Computed values

KTlCdF6 in P312 by r2SCAN meta-GGA → theoretical minimum direct band gap 3.94 eV, theoretical Eg (with SOC) 3.78 eV
Rb2LiUS4 in P2/m by HSE06 hybrid DFT → theoretical minimum direct band gap 2.34 eV